Simulation summary

Cu2AlSi2As3Se2 (space group Imm2), (010) surface
functional: r2SCAN
specific surface energy: 0.3 J/m2

tetragonal La₂PbS₄(110) (space group I4̄2d, no. 122)
functional: r2SCAN
specific surface energy: 0.6 J/m2

trigonal SnTiB₂O₃N₂(21̄1̄2) (space group P312, no. 149)
functional: r2SCAN
specific surface energy: 1.3 J/m2

orthorhombic Ta₂HfC₂(001) (space group Immm, no. 71)
functional: r2SCAN
specific surface energy: 3.0 J/m2

monoclinic WCsS₃(111) (space group C2/m, no. 12)
functional: r2SCAN+rVV10
specific surface energy: 0.2 J/m2

tetragonal BePbAg₂S₄(110) (space group I4̄, no. 82)
functional: r2SCAN+rVV10
remark: may be polar
specific surface energy: 0.6 J/m2

orthorhombic MoHfN₃(001) (space group Cmcm, no. 63)
functional: r2SCAN
specific surface energy: 1.3 J/m2

orthorhombic BiSn₂Pt₂NiZr₂Lu(001) (space group C222₁, no. 20), no spin
functional: r2SCAN
specific surface energy: 1.6 J/m2

rhombohedral GaLuSr₃O₆(213̄1) (space group R3̄c, no. 167)
functional: r2SCAN
remark: may be polar
specific surface energy: 1.3 J/m2

cubic CdBa₂SeO₆(100) (space group Fm3̄m, no. 225)
functional: r2SCAN
specific surface energy: 1.0 J/m2

rhombohedral Al₇Ni₄Se₂(0001) (space group R3̄m, no. 166), no spin
functional: r2SCAN
specific surface energy: 0.0 J/m2

Fe8Ga (space group C2/m), (001) surface
functional: r2SCAN
specific surface energy: 2.2 J/m2

NaLiMgSn2Se4 (space group R3m), (11-20) surface
functional: r2SCAN+rVV10
specific surface energy: 0.5 J/m2

CsCuHfTe3 (space group Cmcm), (001) surface
functional: r2SCAN
specific surface energy: 0.3 J/m2

body-centered cubic Ag(100)
functional: r2SCAN
specific surface energy: 1.1 J/m2
experiment: Ag (Fm-3m): mean surface energy = 1.14 J/m²

trigonal Al₂TeO₆(112̄1) (space group P3̄1m, no. 162)
functional: r2SCAN
specific surface energy: 1.9 J/m2

orthorhombic Sn₂InCuPt₂Ti₃(141) (space group Imm2, no. 44)
functional: r2SCAN
remark: may be polar
specific surface energy: 1.9 J/m2

monoclinic Sc₅CdLu₅SiO₁₈(110) (space group Pc, no. 7)
functional: r2SCAN
specific surface energy: 1.3 J/m2

AlHfTaN4 (space group P21/c), (102) surface
functional: r2SCAN
specific surface energy: 1.8 J/m2

monoclinic Al₆MgSiP₈(001) (space group Pm, no. 6)
functional: r2SCAN
specific surface energy: 0.8 J/m2

tetragonal HfO₂(102)
functional: r2SCAN
specific surface energy: 1.3 J/m2

GeSi4Br2 (space group P-3m1), (0001) surface
functional: r2SCAN+D4
specific surface energy: 0.1 J/m2

triclinic Lu₃As₅O₁₂(010) (space group P1, no. 1)
functional: r2SCAN
remark: may be polar
specific surface energy: 0.8 J/m2

LiMgSn2Ta3WO16 (space group P-421m), (001) surface
functional: r2SCAN
specific surface energy: 0.3 J/m2